hydrogenated amorphous silicon carbide (a-SiC:H, 42 at.% H, Si<sub>40</sub>C<sub>44</sub>H<sub>60</sub> cell), reaction Si-H + H2S → Si-SH + H2 of one molecule with one Si-H bond, at one 1.49 Å bond picked as typical, with the attacked Si bonded to 2 H and 2 C, and the leaving H to 1 Si
functional: rev-vdW-DF2 on r²SCAN+rVV10 geometries
remark: barely checked against measurements; the glass is a bond-switching model; probably about 0.2 eV too low, to judge by coupled cluster on molecules
TS energy (relative to the isolated molecule and bare glass): 2.32 eV
activation barrier ΔE‡ referenced to the molecule's most stable precursor state at the bond: 1.99 eV

WO<sub>3</sub> in the amorphous state, reaction W-O + HBr → W-Br + H-O of one molecule with one W-O bond, at one 1.7 Å bond picked for a low transition state, with the attacked W bonded to 5 O, and the leaving O to 1 W
functional: rev-vdW-DF2 on r²SCAN+rVV10 geometries
remark: barely checked against measurements; a learned potential made the glass; its cells are open ones, with large voids; probably about 0.2 eV too low, to judge by coupled cluster on molecules; the search is unsure in glasses with a metal; the attacked bond doesn't fully break
TS energy (relative to the isolated molecule and bare glass): -0.14 eV
activation barrier ΔE‡ referenced to the molecule's most stable precursor state at the bond: 0.25 eV

InGaZnO<sub>4</sub> in the amorphous state, reaction In-O + H2 → In-H + H-O of one molecule with one In-O bond, mean over 3 typical bonds
functional: PBE0-D3(BJ) on r²SCAN+rVV10 geometries
remark: barely checked against measurements; a learned potential made the glass; probably about 0.2 eV too low, to judge by coupled cluster on molecules; the search is unsure in glasses with a metal; reducing the cations instead may be far more favourable
TS energy (relative to the isolated molecule and bare glass): 1.61 eV

HfSiO<sub>4</sub> in the amorphous state, reaction Hf-O + H2S → Hf-SH + H-O of one molecule with one Hf-O bond, at one 2 Å bond picked for a low transition state, with the attacked Hf bonded to 6 O, and the leaving O to 1 Si and 1 Hf at an angle of 164° to the bond
functional: r²SCAN on r²SCAN+rVV10 geometries
remark: barely checked against measurements; a learned potential made the glass; other bonds change too; probably about 0.2 eV too low, to judge by coupled cluster on molecules; the search is unsure in glasses with a metal; the attacked bond doesn't fully break; a higher saddle may lie on the way
TS energy (relative to the isolated molecule and bare glass): 0.06 eV
activation barrier ΔE‡ referenced to the molecule's most stable precursor state at the bond: 0.72 eV